Computed values

TaNbO$_{5}$ in P2$_{1}$/m, (010)-oriented surface, 3.9 Å slab; PBE; nearest-neighbor distance averaged over all atoms 1.853 Å; film thickness t from the outermost nuclear positions 2.221 Å; minimum atomic pair distance r$_{min}$ 1.818 Å